DFT results

Formula & System & Functional & Remark & Result \\
\hline
Ru(0001)-(2×2) with 0.25 ML of O in hcp sites & C atom (bonded to 3 H and C; 5.1 Å above the adsorbate-free surface's top heavy atom; one of 3 alike) of intact adsorbed Mo(NtBu)2(NMe2)2, adsorption density 0.57 nm⁻² & r2SCAN on r2SCAN+rVV10 geometries & - & Bader charge on C in the ground state -0.04 e; CLS_max − CLS_min for C 1s over like atoms (initial state) 0.14 eV \\
a-InZnO (In:Zn = 1:3) & O atom (bonded to 4 Zn; 2.90 Å from the defect) at an O vacancy holding one H (charge +1; as H on metal; the missing O was bonded to 1 In and 3 Zn; nearest metals Zn at 1.7 Å, Zn at 2.2 Å, In at 2.2 Å, Zn at 2.5 Å and Zn at 3.2 Å) & LAK on r2SCAN geometries & such values missed their lab check; a learned potential made the glass & ¹⁷O quadrupole coupling constant (C_Q) -2.64 MHz \\